Simulation summary

| crystal | symmetry | case | method | result |
|---|---|---|---|---|
| monoclinic TiGeSi | No. 13 | (001) surface, 9.1 Å film | DFT-PBE | mean density of states in a window of roughly ±0.2 eV centred on EF 0.587 states/eV per atom |
| lithium-intercalated graphite (LiC6) | - | - | rSCAN | mean density of states in a window of roughly ±0.2 eV centred on EF 0.159 states/eV per atom |
| Ag | - | slab cut parallel to the (001) plane, about 8 Å thick, with Co for the outermost Ag | DFT-PBE | mean density of states in a window of roughly ±0.2 eV centred on EF 1.573 states/eV per atom; degree of spin polarisation around EF -82.92 %; maximum local spin moment 2.014 μB |
| fct FePt | - | (101) surface, 4.4 Å film | DFT-PBEsol | mean density of states in a window of roughly ±0.2 eV centred on EF 0.983 states/eV per atom; degree of spin polarisation around EF -60.71 %; maximum local spin moment 3.113 μB |